Computed values

rev-vdW-DF2 predicts that WHCl₄* on W(110) (remark: some starts fell apart, so it may be short-lived) has a nearest-neighbour distance from adsorbate W to surface W of 2.57 Å, a minimum adsorbate–surface Cl–W distance of 2.43 Å, a minimum adsorbate–surface H–W distance of 1.87 Å, a r_max(W–Cl), adsorbate-internal bonds of 2.52 Å and a r(W–H) within the adsorbate of 1.84 Å.